First-principles data

Task: estimate the r2SCAN result for Au₂La₆CO in No. 14.
Answer: EFG tensor eigenvalue Vzz for Au 9.65 ×10²¹ V/m², quadrupole asymmetry parameter for gold 0.22, Au quadrupolar coupling magnitude 128 MHz and Au NQR frequency ν_NQR (highest line) 64.4 MHz

Task: estimate the HSE06 result for a vacancy on the Al sublattice in AlCdAsSe in No. 160.
Answer: ε(3+/+) − Ev 0.50 eV, Ec − ε(3+/+) 1.51 eV, ε(+/0) − Ev 0.98 eV and donor ionization energy (+/0) 1.03 eV

Q: What does r2SCAN give for Ba2Mg6RhZn in R-3m?
A: The unscreened plasma frequency is 2.65 eV, the root mean square (RMS) electron velocity on the Fermi surface is 3.71 ×10⁵ m/s, the ρλ is 27.7 ×10⁻¹⁶ Ω m², the lowest plasma frequency ωp is 2.51 eV, the maximum Drude plasma frequency is 2.90 eV and the best-axis ρλ is 23.9 ×10⁻¹⁶ Ω m².

Task: estimate the r2SCAN with HSE06 band edges result for a S-for-N substitution in cubic indium(III) nitride (in equilibrium with the phases into which the crystal would decompose) (remark: further charges may be stable; Its formation energy is below zero at every Fermi level, so either the crystal takes up this defect in bulk, or a competing phase that would limit it isn't listed).
Answer: midgap formation energy -0.51 eV

Q: What does r2SCAN+rVV10 give for the 197Au Mössbauer spectrum of Au3TiTe4 in P-43m?
A: The ΔEQ(Au) is -0.92 mm/s, the EFG tensor eigenvalue Vzz for Au is -8.69 ×10²¹ V/m² and the quadrupole asymmetry parameter for gold is 0.00.

Q: What does r2SCAN+rVV10 and r2SCAN give for ordered Cd₀.₅Zn₀.₅Se in No. 31?
A: The polaron mass for holes is 0.63 mₑ.

Task: estimate the r2SCAN+rVV10 result for PdCuS₄ in No. 2.
Answer: Cu 3d contribution to N(EF) in states per eV per Cu atom 0.43, Pd 4d contribution to N(EF) in states per eV per Pd atom 0.18 and S 3p contribution to N(EF) in states per eV per S atom 0.32

Q: What does r2SCAN + spin-orbit coupling give for Ga₃MnLa₃Ge₂ in No. 189?
A: The local orbital moment on Mn for spin quantisation along the c axis is -0.009 μB and the Mn orbital magnetic moment (spin quantization axis along a) is 0.004 μB.

Task: estimate the r2SCAN result for Sn₂Ni₆Ca₃ in No. 229.
Answer: net magnetization 0.00 μB/atom

Q: What does r2SCAN give for ZnCu₂SiTe₂S₂ in No. 5?
A: The root-mean-square displacement of silicon atoms along a at 298 K is 0.087 angstrom, the root mean square displacement (RMSD) of Si along the crystallographic b axis at 298 K is 0.088 angstrom, the 298 K rms displacement ⟨u_c²⟩^(1/2) of silicon atoms is 0.088 angstrom, the root-mean-square displacement of tellurium atoms along a at 298 K is 0.094 angstrom, the root mean square displacement (RMSD) of Te along the crystallographic b axis at 298 K is 0.093 angstrom and the 298 K rms displacement ⟨u_c²⟩^(1/2) of tellurium atoms is 0.093 angstrom.

Task: estimate the r2SCAN with HSE06 band edges result for a Rb interstitial in RbHSO₄ (rubidium bisulfate) in No. 7 (in the growth that favours it most) (remark: further charges may be stable).
Answer: E_form at the VBM (q = +1) -1.11 eV

Task: estimate the r2SCAN result for AlMnCr₂ in No. 216.
Answer: enthalpy of formation -0.11 eV/atom

Task: estimate the r2SCAN + spin-orbit coupling result for PdRh₂Cr in No. 166.
Answer: orbital contribution to the Cr magnetic moment with spins oriented along [0.50 1 0.03] 0.018 μB, orbital contribution to the Rh magnetic moment with spins oriented along [0.50 1 0.03] 0.012 μB and Cr orbital magnetic moment (spin quantization axis along a) 0.021 μB

Task: estimate the r2SCAN with HSE06's shift result for non-crystalline Sb₃₄Ga₁₉Te₄₇ (remark: a learned potential made the glass; this method failed a lab check: Tauc gap, between like materials).
Answer: calculated optical band gap (Tauc) 0.667 eV

Task: estimate the r2SCAN result for CrMo₅ in No. 65.
Answer: mean spins by Hirshfeld partitioning (Cr) 1.34 μB

Task: estimate the r2SCAN+rVV10 result for Na3NpSb2Te6 in C2/m.
Answer: EFG tensor eigenvalue Vzz for Sb -1.84 ×10²¹ V/m², quadrupole asymmetry parameter for antimony 0.15, Sb quadrupolar coupling magnitude 24.1 MHz and Sb NQR frequency ν_NQR (highest line) 7.21 MHz